Formula	Symmetry	Theory	Theoretical bandgap energy [eV]
Ag4Cd2SiGeS8	Pm, No. 6	DFT-r2SCAN	1.28